MnP-type palladium monosilicide
functional: r²SCAN
electron occupation of the 4d subshell per palladium atom: 9.2
normalized first moment of the occupied Pd 4d projected density of states about EF: -4.65 eV
electron occupation of the 3p subshell per silicon atom: 2.7
normalized first moment of the occupied Si 3p projected density of states about EF: -4.48 eV

triclinic CuBrCl3 in P-1
functional: r2SCAN+rVV10
Br quadrupolar coupling magnitude: 676 MHz
highest nuclear quadrupole resonance frequency of bromine: 342 MHz

tetragonal CrPd14Te in P4/mmm
functional: r²SCAN
resistivity × MFP, worst axis: 13.2 ×10⁻¹⁶ Ω m²
degree of spin polarization of the current: 4 %

Na2PbF6 in P-31m
functional: r²SCAN
effective hole mass parallel to the ab plane: 25 mₑ
mh* (∥ c): 10 mₑ